{"compound": "FePt3", "space_group": "P4/mmm", "system": "+2.25% biaxial strain in the (001) plane, other dimensions held", "method": "PBE", "density of states within about 0.4 eV of the Fermi level [states/eV per atom]": 0.987, "largest spin moment on one atom [μB]": 3.310, "experiment": "unstrained FePt3 (Pm-3m): ordered moment = 3.3 μB (for Fe)"}
{"compound": "ZrPt2NiGe4", "space_group": "Pm", "method": "SevenNet-l3i5 (machine-learned potential)", "volume [Å³/atom]": 16.9}